Calculated properties

Formula, Space group, Theory, Remark, Alloy formation enthalpy from the I-42m parent compounds Ga4P3Sb and Ga4As3Sb [meV atom⁻¹]
Ga4AsP2Sb, I-4, r²SCAN0, doubtful: it includes the strain energy of another functional's geometry, -3.041